C-type Y₂O₃, V_O–N_O center, energetically preferred configuration in each charge state by r2SCAN meta-GGA (remark: not checked against measurements) -> defect relaxation volume for q = 0 3.7 Å3
ZrHfO₄ (Pc, monoclinic), point defect La_Hf, polar orthorhombic phase, Hf and Zr in alternate (001) planes, charge +1, spin 1, about C1 symmetry, nucleus: La with 8 O at 2.29 to 3.04 Å, part of the defect, 4.7 Å from the atom with the most spin by HSE06 hybrid DFT (remark: a lower, rearranged state exists; the defect's images may have set the spin's place) -> spin-up minus spin-down electron count in the atom's Voronoi cell 0.041 electrons, s-orbital spin population in the atom's PAW sphere 0.005 electrons, p-orbital spin population in the atom's PAW sphere 0.026 electrons, d-orbital spin population in the atom's PAW sphere 0.006 electrons, atomic f spin population ρf (PAW sphere) 0.007 electrons
hydrogenated amorphous silicon carbonitride (SiCN:H) with 39% H (modelled as Si36N22C28H54), reaction Si-N + HF → Si-F + H-N of one molecule with one Si-N bond, at one 1.73 Å bond picked as typical, with the attacked Si bonded to 1 H and 3 N, and the leaving N to 3 Si at angles of 100° and 131° to the bond by PBE0-D3(BJ) on r2SCAN+rVV10 geometries (remark: the glass is a bond-switching model; the attacked bond doesn't fully break) -> calculated Eg(Γ) of the product cell 5.71 eV
ZrB₂ (P6/mmm, hexagonal), point defect Mo_Zr, chemical-potential range limited by precipitation of the pure elements or by vacancies forming spontaneously, without other compounds as competing phases by r2SCAN meta-GGA (remark: not checked against measurements; may not be converged with the cell's size) -> Mo impurity formation energy in the Zr-rich limit, referenced to bulk Mo 2.57 eV, Mo impurity formation energy in the B-rich limit, referenced to bulk Mo -0.63 eV
cleavage of the Si–Ge bond by aqueous F⁻ in the SiH(GeH₃)₂-GeH₃ cluster model of SiGe, microsolvated by 3 extra waters, 1 mol/L etchant, associative route by LC-ωPBE-D3(BJ)/SMD//B3LYP-D4 (remark: this method missed its lab check; the change with temperature is unreliable; ωB97M-V's barriers for Ge and SiGe are far above those from measured etch rates) -> log10 of the pseudo-first-order Eyring rate constant per bond in s⁻¹ at 80 °C and 1 mol/L etchant -5.3
cubic rocksalt (B1) AlN with zinc and hafnium substituting 16.7% and 16.7% of the cations, respectively, stress-free, Al₃₂Zn₈Hf₈N₄₈ SQS supercell, one configuration by r2SCAN+rVV10 -> average QTAIM atomic charge of Al 2.53 e, average QTAIM atomic charge of Hf 2.40 e, average QTAIM atomic charge of Zn 1.18 e, average QTAIM atomic charge of N -2.28 e
OH/H-terminated Si(100)-(2×1) (one of each per dimer, all OH on the same side of the dimer row), reaction O-[C3H9Si]* + Ru(EtCp)2 → O-Ru(EtCp)* + [C3H9Si]EtCp (Ru(EtCp)2 = bis(ethylcyclopentadienyl)ruthenium) at a full inhibitor layer of (dimethylamino)trimethylsilane (bound by SiMe3(NMe2) + H* → SiC3H9* + C2H7N; 3.4 per nm²), 1.18 nm² slab cell, gas phase at 10 Pa by transition-state theory on optB88-vdW//r2SCAN+rVV10 (remark: not checked against measurements; crowded by its periodic images; from a constrained structure, not a true saddle; with estimated vibrations) -> Arrhenius activation energy for reaction from the adsorbed state (250 °C) 6.74 eV, log k (base 10, k in s⁻¹) for the surface reaction from the adsorbed state at 250 °C -53.8
a shorted capacitor of wurtzite AlN (0001) between Ti(0001) electrodes, 8 cation planes thick, hcp Ti strained to fit the film, single domain, planes counted from the interface that the polarization points away from by r2SCAN+rVV10 (remark: not checked against measurements; the electrode is strained by up to 5.9%; an interface reacted) -> cation ⟨q_Bader⟩ in cation layer 1 0.26 e, cation ⟨q_Bader⟩ in cation layer 2 2.40 e, cation ⟨q_Bader⟩ in cation layer 3 2.40 e, cation ⟨q_Bader⟩ in cation layer 4 2.40 e, cation ⟨q_Bader⟩ in cation layer 5 2.40 e, cation ⟨q_Bader⟩ in cation layer 6 2.40 e
Ta(NH)I* dissociation to TaNI* + H* over ε-TaN(10-11) with N termination by harmonic transition-state theory on optB88-vdW//rev-vdW-DF2 (remark: the same calculation in rev-vdW-DF2 missed its lab check on barriers) -> log10 of the forward rate constant in s⁻¹ at 200 °C 4.9, log10 of the forward rate constant in s⁻¹ at 300 °C 6.3, log10 of the forward rate constant in s⁻¹ at 400 °C 7.3, common logarithm of the rate constant of the back reaction in s⁻¹ per site, at 300 °C and unit coverages 0.0
an isolated pair of neutral P and Mn atoms, lowest electronic state found, relative to the separate atoms by scalar-relativistic LDA (remark: not checked against measurements) -> interaction energy ΔE_int at 1.8 Å -2.541 eV, interaction energy ΔE_int at 2 Å -3.142 eV
(101)-oriented alpha-cristobalite SiO₂ with 4.9 Q3 Si-OH surface sites per nm², band of the O-H stretch of weakly hydrogen-bonded OH bonded to Si (2 modes per cell) at the reacting site before the step O-HfCl3* + H2O → O-HfCl2(OH)* + HCl (earlier: HfCl4 binds at O-H and loses Cl as HCl), simulation cell of 1.6 nm² by DFT (PBEsol) (remark: such values missed their lab check in r2SCAN+rVV10) -> intensity-weighted ⟨ν̃_harm⟩ 3598 cm-1
Si(NH₂)F₂-NH₂ + H2O reaction in aqueous solution (Si–N cleavage, silicon nitride cluster model), in neat water with 3 additional explicit waters, associative route by ωB97M-V/C-PCM//B3LYP-D4 (remark: this method missed its lab check) -> free energy of the pre-reaction complex with respect to the isolated reactants at 25 °C 24.5 kJ/mol, ΔG for forming the first intermediate, an adduct, from the separate reactants at 25 °C 37.9 kJ/mol, free energy of intermediate 2 (an adduct) with respect to the isolated reactants at 25 °C 48.1 kJ/mol, G(INT3, adduct) − G(separated reactants) at 25 °C -27.1 kJ/mol, Gibbs free energy of the fourth transition state (Si-N bond cleavage) relative to the separated reactants at 25 °C -10.2 kJ/mol, free energy of the product complex with respect to the isolated reactants at 25 °C -71.6 kJ/mol
Mn at the (10-12)[1-210] symmetric tilt grain boundary in hcp Ru, replacing Ru, 5.84 solute atoms per nm² by DFT (PBEsol) (remark: the functionals differ on the solute's moment) -> magnetic moment at the Mn solute site 0.00 Bohr magnetons
MoZrGe (Pnma, orthorhombic), DFT-r2SCAN optimised structure, b0 < a0 < c0 by PBEsol + Boltzmann transport with a constant mean free path (remark: the same calculation in r2SCAN missed its lab check) -> apparent carrier concentration from the magnitude of the mean Hall coefficient at 295 K 3.31 ×10²² cm⁻³, Hall-effect mobility at 295 K per nm of carrier mean free path 0.900 cm² V⁻¹ s⁻¹
dissociation of adsorbed CH₃CHCH₂ into adsorbed CH₂CHCH₂ and H on Ni(111) by optB88-vdW//rev-vdW-DF2 (remark: not checked against measurements) -> ΔE_rxn (species adsorbed separately) -0.12 eV
gas-phase dissociation α-terpinene⁺ → C10H15 (SMILES C[C](C)C1=CC=C(C)CC1) + H⁺, parent molecule: 1-isopropyl-4-methyl-1,3-cyclohexadiene by ωB97M-V//ωB97X-D3(BJ) (remark: not checked against measurements) -> 0 K dissociation energy 9.48 eV
non-crystalline InGaZnO₄ formed by cooling at 3 kelvin per picosecond, O atom (bonded to 3 In; 3.73 Å from the defect) at interstitial H (charge -1; as H on metal; nearest metals In at 1.8 Å, Zn at 1.9 Å, Zn at 2.1 Å, Zn at 2.3 Å and In at 3.2 Å) by r2SCAN meta-GGA (remark: such values missed their lab check; a learned potential made the glass; usually not the lowest form at this charge; includes a lasting rearrangement of the glass; the sign means little, as η is near 1) -> electric quadrupole coupling constant C_Q of the O-17 nucleus 1.70 MHz, η (EFG) 0.99
*Mo(C₆H₆)₂ → *Mo(C₆H₆) + *C₆H₆ on Mo(110) (C₆H₆ precoverage 1.1 nm⁻²), A = 1.75 nm² by optB88-vdW//rev-vdW-DF2 (remark: the same calculation in rev-vdW-DF2 missed its lab check on clean surfaces' barriers; the barrier may be too high, as the path starts above the reactants' lowest state; a lower path, on which other bonds change too, may exist; the path may rise further; only an estimate, as no saddle converged) -> forward barrier Ea,fwd, referenced to the adsorbed reactant 1.56 eV
gas-phase dissociative ionization e⁻ + Co(tBu-dad) → Co⁺ + tBu-dad + 2 e⁻, tBu-dad: 1,4-di-tert-butyl-1,4-diazabutadiene by B2GP-PLYP-D3(BJ)//ωB97X-D3(BJ) (remark: not checked against measurements; a ground state's spin is unsure) -> thermodynamic threshold (T = 0 K) 9.50 eV
β-Si₃N₄(0001) with surface densities of 6.0 nm⁻² for NH₂ and 6.0 nm⁻² for NH, band of the N-H stretch of hydrogen-bonded NH2 bonded to Si (one mode per cell) at the reacting site after the step N-H* + Hf(NMe2)4 → N-Hf(NMe2)3* + HNMe2, simulation cell of 1.5 nm² by r2SCAN+rVV10 (remark: the product may have lower forms) -> avg. bond length (stretching bonds) 1.019 Å, interatomic force constant along the bond axis, from the Cartesian Hessian 38.5 eV/Å², hydrogen-to-nitrogen distance in the hydrogen bond 2.14 Å
aqueous-phase scission of the silicon–oxygen bond in Si(OH)₃-OSiF₃ (a molecular model for SiO₂) by HF, microsolvated by 3 extra waters, 1 mol/L etchant, associative route by PBE0-D3(BJ)/SMD//B3LYP-D4 (remark: this method missed its lab check) -> free energy of the pre-reaction complex with respect to the isolated reactants at 25 °C 14.1 kJ/mol, Gibbs activation energy ΔG‡ of TS1 measured from the separate reactants (2 H transfers with formation of the Si-F bond, 25 °C) 41.9 kJ/mol, ΔG of the adduct intermediate with respect to the separate reactants at 25 °C 21.9 kJ/mol, ΔG(TS2, Si–O cleavage + H transfer) vs. separated reactants at 25 °C 44.5 kJ/mol, free energy of the product complex with respect to the isolated reactants at 25 °C 2.0 kJ/mol
thermal ALD of Ir on Ir(111) using IrCl(CO)₃ and (CH₃)₂NNH₂, doses: 10 Pa for 2 s then 100 Pa for 10 s, with 5 s purges by a mean-field microkinetic model on rev-vdW-DF2 (worse than guessing on published processes) (remark: this model missed its lab check; the model has no sink for the precursor's carbon, so any that stays limits growth; no growth of Ir, with solid C favoured; that may be false, as this functional puts deposition too far uphill; not yet steady) -> net GPC (Ir, 100 °C) 0.00 atoms/nm²
the aqueous cleavage of the Ge-N bond of Ge(OH)3-NHGeH3 (a cluster model of germanium oxynitride) by HCl, 3 further explicit waters, etchant at 1 mol/L, its parts already together, associative path by ωB97M-V/SMD//B3LYP-D4 (remark: this method missed its lab check; the change with temperature is unreliable) -> largest free energy barrier at 80 °C measured from the reactants or any preceding minimum 39.2 kJ/mol, log10 of the pseudo-first-order Eyring rate constant per bond in s⁻¹ at 80 °C and 1 mol/L preassociated etchant 7.1
S + Zn system (two neutral atoms in free space), lowest state found, V(r)/(Z_1Z_2e²/4πε_0r) by scalar-relativistic r2SCAN (remark: not checked against measurements) -> screening function at r = 0.5 Å 0.0674, screening function at r = 0.6 Å 0.0452, screening function at r = 0.7 Å 0.0291, screening function at r = 0.8 Å 0.0192, screening function at r = 0.9 Å 0.0131, screening function at r = 1 Å 0.00914
non-crystalline In-Zn oxide of metal composition In:Zn = 2:1, O atom (bonded to 3 In and 1 Zn; 1.97 Å from the defect) at an O vacancy (charge +2; the missing O was bonded to 3 In and 1 Zn; nearest metals Zn at 1.9 Å, In at 2.1 Å, In at 2.4 Å, In at 2.9 Å and In at 3.3 Å) by r2SCAN meta-GGA (remark: not checked against measurements; a learned potential made the glass; includes a lasting rearrangement of the glass; without the cell's charged background, about 0.2 eV higher per unit of positive charge; with the core hole its sign may differ) -> O 1s XPS binding energy shift (initial-state approximation) referenced to the mean of all O sites in the defect-free film 0.24 eV, initial-state contribution to the O 1s binding energy shift, referenced to the same atom with no defect present 0.33 eV
Mn diffusion in bulk Cu by DFT (PBEsol) (remark: the same calculation in r2SCAN missed its lab check) -> energy penalty for substitutional occupancy by Mn relative to its most stable state there 0.00 eV, energy of the Mn_Cu–v_Cu pair above the most favourable Mn configuration there 1.25 eV
Ia-3 In₂O₃ with 9.5×10²⁰ Nb atoms/cm³ occupying 3.12% of the In positions, neutral dopants periodically arranged on sites of symmetry 2 with 6-fold oxygen coordination, undoped lattice constants from r2SCAN, SOC omitted by TASK on r2SCAN geometries (remark: not checked against measurements) -> calculated band gap of the pristine host 2.672 eV
homogeneous gas reaction in which MoOCl₄ and SiH₂I₂ swap ligands to yield MoOCl₃I and SiH₂ClI by transition-state theory with Eckart tunneling on CCSD(T)//ωB97X-D3(BJ) (remark: not checked against measurements; its basis overbinds saddles with such heavy atoms, so the barrier is probably too low) -> log₁₀[k∞(100 °C)/(cm³ molec⁻¹ s⁻¹)] -24.8, log₁₀[k∞(200 °C)/(cm³ molec⁻¹ s⁻¹)] -22.8, log₁₀[k∞(300 °C)/(cm³ molec⁻¹ s⁻¹)] -21.5, log₁₀[k∞(400 °C)/(cm³ molec⁻¹ s⁻¹)] -20.5
C_O near the a-SiO₂/a-InGaZnO₄ interface (model 2), 2.0 Å from interface 1 on the amorphous InGaZnO₄ side by HISS (remark: one site in one model; shallow levels aren't counted; includes a wider rearrangement of the stack) -> stable charge state at the a-InGaZnO₄ VBM 4 e, thermodynamically stable charge state for EF at the a-InGaZnO₄ CBM 0.00 e
NiSi (Pnma, orthorhombic), point defect Agᵢ by RPBE on r2SCAN geometries (remark: not checked against measurements; it pushes an atom of Ni off its site) -> solution energy of Ag relative to bulk Ag 2.61 eV
one absorbed water molecule (undissociated or split into a hydroxyl pair) in an amorphous oxide with cation ratio In:Ga:Zn = 2:1:1, average over sites adjacent to voids by HSE06 hybrid DFT (remark: a learned potential made the glass; not checked against measurements, and a related check on crystals missed) -> energy change on splitting the molecule into two hydroxyl groups -0.53 eV
gas-phase dissociation Nb(O)Me → NbMe + O by PBE0-D3(BJ)//ωB97X-D3(BJ) (remark: not checked against measurements) -> bond strength (BDE, 0 K) 7.35 eV